We ran DFT-r2SCAN on AgYS₂ (Pnma) and found that its second-order elastic constant C44 is 27.2 GPa, its second-order elastic constant C55 is 38.0 GPa and its second-order elastic constant C66 is 31.0 GPa.